Calculated properties

Formula & Space group & Case & Functional & Remark & Nearest-neighbour Cr–O distance, charge state +2 [angstrom] & Cr displacement from the ideal lattice site, charge state +2 [angstrom] & Nearest-neighbour Cr–O distance, charge state +1 [angstrom] & Cr displacement from the ideal lattice site, charge state +1 [angstrom] & Nearest-neighbour Cr–O distance, charge state 0 [angstrom] & Cr displacement from the ideal lattice site, charge state 0 [angstrom] \\
\hline
monoclinic ZrHfO$_{4}$ & P2$_{1}$ & point defect $\mathrm{Cr_{Zr}}$, alloy with an ordered atomic arrangement & hybrid DFT (HSE06) & this charge state isn't settled & 1.59 & 0.24 & 1.60 & 0.33 & 1.79 & 0.26 \\